GGA-PBEsol run on InBiSb₂O₆ [Pc, No. 7] (remark: doubtful) finished: direction-averaged hole mass m_h (harmonic mean) = 1.276 m_e
GGA-PBEsol run on ZrNb₄ [R3̄m, No. 166] finished: volume = 18.3 A^3/atom
MS1 run on MoAuZn [P4mm, No. 99] finished: formation energy from the elements = 0.07 eV atom⁻¹
SevenNet-0 (machine-learned potential) run on La6As3P [Cm], +1% uniaxial strain along [100] (remark: without LO-TO splitting) finished: top zone-centre optical mode = 222 cm-1
r²SCAN run on MgPbSeS [I4₁md, No. 109], keeping the MgCdSeS lattice finished: average nearest-neighbor distance = 2.568 Å, avg. NN distance at the Pb site (6 neighbors) = 2.813 Å
r²SCAN run on Ag₂In₂TeSe₃ [C2, No. 5] finished: volume = 29.5 A^3/atom
GGA-PBEsol run on MgPb₂Se₃ [P3̄m1, No. 164], biaxial ε_∥ = +1.2%, (0001) plane finished: direction-averaged hole mass m_h (harmonic mean) = 0.159 m_e, strain energy = 1.812 meV atom⁻¹, mean in-plane stress (negative in compression) = 0.952 GPa
HSE run on LiVTe₂ [P6₃/mmc, No. 194] finished: minimum optical phonon frequency ω_min at the Γ point (imaginary modes negative) = 35.97 cm-1
WC run on InAl₂NP₂ [I4̄m2, No. 119], ε_[001] = -4.5%, uniaxial finished: volume = 17.4 A^3/atom
GGA-PBEsol run on Sc₂S₂Te [Immm, No. 71] finished: volume = 24.1 A^3/atom
PET-OMat-S (machine-learned potential) run on Ti₂Bi [I4/mmm, No. 139], biaxial ε_∥ = +3%, (100) plane (remark: without LO-TO splitting) finished: top zone-centre optical mode = 259 cm-1
GGA-PBEsol run on Sc₂CdO₄ [R3m, No. 160] finished: elastic stiffness c13 = 101.7 GPa, elastic stiffness c33 = 239.2 GPa, elastic stiffness c44 = 20.64 GPa, VRH Poisson's ratio = 0.395, aggregate compressional wave velocity V_P = 6.413 km s⁻¹, speed of sound (shear waves, polycrystal) = 2.670 km s⁻¹
r²SCAN run on LuBiO₄ [C2/c, No. 15] finished: theoretical E_gap = 0.99 eV
GGA-PBEsol run on HgTe [F-43m], -1.2% biaxial strain in the (001) plane finished: strain energy = 1.176 meV atom⁻¹, mean in-plane stress (negative in compression) = -0.465 GPa
HSE run on Ti₂WNbC₄ [P4mm, No. 99] finished: DOS within ~0.2 eV of E_F = 0.284 states/eV per atom
AM05 run on KSbTe2 [C2/c] (remark: doubtful: it includes the strain energy of another functional's geometry) finished: formation energy from the elements = -0.47 eV atom⁻¹
HSE run on Ti₂Cr [Cmcm, No. 63], P = 4 GPa (remark: without LO-TO splitting) finished: top zone-centre optical mode = 330 cm-1
HSE06+D3(BJ) run on LiS₈ [P1̄, No. 2], P = 3 GPa finished: DOS within ~0.2 eV of E_F = 0.191 states/eV per atom
r²SCAN run on Nb2TiSiC4 [P3m1] finished: theoretical E_gap = 0.00 eV
LAK run on CaMnS₂O₈ [C2/m, No. 12], keeping the CaCoS₂O₈ lattice finished: total magnetic moment per atom = 0.42 μB per atom
r²SCAN run on LaScS₂ [R3m, No. 160], keeping the LaYS₂ lattice (remark: doubtful) finished: phonon-limited basal-plane resistivity at 300 K = 43.26 uOhm cm, c-axis electron-phonon resistivity at 300 K = 97.62 uOhm cm, electron-phonon coupling constant λ = 0.180, mean free path of electrons at 300 K = 8.961 nm
optPBE-vdW run on Y2ZnSb4 [P-4m2] finished: volume = 27.0 A^3/atom
GGA-PBEsol run on CuHg₂AlTeS₃ [P1, No. 1] finished: Hill-averaged shear modulus G_H = 21.73 GPa, E_Hill = 58.54 GPa, VRH Poisson's ratio = 0.347, aggregate compressional wave velocity V_P = 3.821 km s⁻¹, speed of sound (shear waves, polycrystal) = 1.850 km s⁻¹
GGA-PBEsol run on CaMgSe₂ [P4/mmm, No. 123] finished: volume = 23.0 A^3/atom